First-principles data

formula & case & functional & remark & result \\
\hline
amorphous InGaZnO$_{4}$ & Zn atom (neighbours O at 1.85, 1.89 and 1.93 Å; nearest metal Ga at 3.00 Å; 3.32 Å from the defect) at an O vacancy (charge +2; the missing O was bonded to 1 Ga and 2 Zn; nearest metals Zn at 1.9 Å, Ga at 2.1 Å, Zn at 2.6 Å, Zn at 2.8 Å and Zn at 3.3 Å) & DFT (r2SCAN) & such values missed their lab check; a learned potential made the glass & quadrupole coupling C_Q of ⁶⁷Zn 46.0 MHz; field-gradient asymmetry η 0.46 \\
amorphous In-Ga-Zn oxide (In:Ga:Zn = 1:1:2) & Zn atom (bonded to 4 O; 3.84 Å from the defect) at interstitial H (charge -1; as H on metal; nearest metals Zn at 1.5 Å, In at 2.0 Å, In at 3.3 Å, Zn at 3.6 Å and In at 3.7 Å) & LAK on r2SCAN geometries & such values missed their lab check; a learned potential made the glass; usually not the lowest form at this charge; includes a lasting rearrangement of the glass & quadrupole coupling C_Q of ⁶⁷Zn 19.6 MHz \\
amorphous In-Zn-O with In:Zn = 1:3 & Zn atom (bonded to 4 O; 1.99 Å from the defect) at an O vacancy (charge +2; the missing O was bonded to 1 In and 4 Zn; nearest metals Zn at 2.0 Å, Zn at 2.0 Å, In at 2.3 Å, Zn at 2.8 Å and Zn at 2.9 Å) & LAK on r2SCAN geometries & such values missed their lab check; a learned potential made the glass & quadrupole coupling C_Q of ⁶⁷Zn -20.4 MHz \\
amorphous In-Ga-Zn-O (In:Ga:Zn = 1:1:4) & Zn atom (with a share of the trapped electrons; neighbours O at 1.93 and 2.03 Å; nearest metal Zn at 2.42 Å; 1.53 Å from the defect) at an O vacancy (charge 0; the missing O was bonded to 1 In and 3 Zn; nearest metals Zn at 1.5 Å, Zn at 1.7 Å, Zn at 1.8 Å, In at 2.3 Å and Zn at 3.3 Å) & LAK on r2SCAN geometries & such values missed their lab check; a learned potential made the glass & quadrupole coupling C_Q of ⁶⁷Zn 40.0 MHz; field-gradient asymmetry η 0.55 \\